Calculated properties

compound  symmetry  system  theory  density of states within about 0.4 eV of the Fermi level [states/eV per atom]
GaZn3Hf2  #25  Al at the Zn position (next to 2 Ga and 1 Zn), 1 out of 18  DFT-PBEsol  0.424
InIr2Mg  #123  neutral H interstitial, 32-atom simulation cell  r²SCAN+SOC  0.303